Computed values

Q: What does HSE06 on r2SCAN geometries give for a Zn atom (bonded to 4 O; 1.87 Å from the defect) at an O vacancy (charge 0; the missing O was bonded to 1 Ga and 2 Zn; nearest metals Ga at 1.4 Å, Zn at 1.8 Å, Zn at 1.9 Å, Ga at 2.9 Å and Ga at 3.0 Å) in InGaZnO4 quenched into the amorphous state at 3 K ps⁻¹ (remark: such values missed their lab check; a learned potential made the glass)?
A: The ⁶⁷Zn NMR quadrupolar coupling parameter C_Q is -12.5 MHz.